r2SCAN-D4//PBE0-D3(BJ) predicts that the gas-phase reaction Ru(dmpd)2 + H2 → Ru(dmpd)H + Hdmpd (dmpd: 2,4-dimethylpentadienyl) (remark: not checked against measurements; the saddle lies below the separated products; oxidative addition wasn't searched) has an activation enthalpy at 298 K (one step, from separated reactants) of 96.2 kJ/mol.

PBE0-D3(BJ)//ωB97X-D3(BJ) gives the gas-phase reaction Hf(CH3)2Cp2 + Si(NH2)4 → Hf(NHSi(NH2)3)(CH3)2Cp + CpH (second reactant: a molecular model of an amino group; surface modeled: silicon nitride) (remark: not checked against measurements; another of the model's groups binds in the highest saddle, which may lie too low) an activation enthalpy at 298 K (from separated reactants, singlet path) of 79.9 kJ/mol.

PBE0-D3(BJ)//ωB97X-D3(BJ) predicts that the gas-phase abstraction Zn(CH3)2 + CH3 → Zn(CH2)(CH3) + CH4 (remark: the same calculation in ωB97M-V missed its lab check on activation energies) has an activation enthalpy at 298 K (from separated reactants, doublet path) of 36.6 kJ/mol.

ωB97M-V//PBE0-D3(BJ) predicts that the gas-phase reaction P(NEtMe)3 → P(NHMe)(NEtMe)2 + C2H4 (remark: not checked against measurements) has an activation enthalpy at 298 K (one step) of 271.2 kJ/mol, a Gibbs energy of activation at 298 K and 1 bar (one step) of 274 kJ/mol, a Gibbs energy of activation at 500 K and 1 bar (one step) of 275 kJ/mol and a Gibbs energy of activation at 700 K and 1 bar (one step) of 276 kJ/mol.

r2SCAN-D4//PBE0-D3(BJ) gives the gas-phase reaction InH2Cl → InH + HCl (remark: not checked against measurements) an activation enthalpy at 298 K (one step) of 163.1 kJ/mol.

r2SCAN-D4//ωB97X-D3(BJ) gives the metathesis reaction ZrCl$_4$ + Zn(C$_2$H$_5$)$_2$ → Zr(C$_2$H$_5$)Cl$_3$ + Zn(C$_2$H$_5$)Cl in the gas phase (remark: not checked against measurements; the saddle lies below the separated products) an activation enthalpy at 298 K (from separated reactants, singlet path) of -17.8 kJ/mol.

r2SCAN-D4//PBE0-D3(BJ) gives the gas-phase reaction Al(NEtMe)3 + H2S → Al(NEtMe)2(SH) + HNEtMe (remark: not checked against measurements; the reactants first form a complex; the barrier from the reactants' complex may be much higher) an activation enthalpy at 298 K (one step, from separated reactants) of -27.4 kJ/mol.

ωB97M(2)//PBE0-D3(BJ) gives the gas-phase reaction GeH3(NEt2) → GeH4 + EtN=CHMe (remark: not checked against measurements) an activation enthalpy at 298 K (one step) of 316.7 kJ/mol.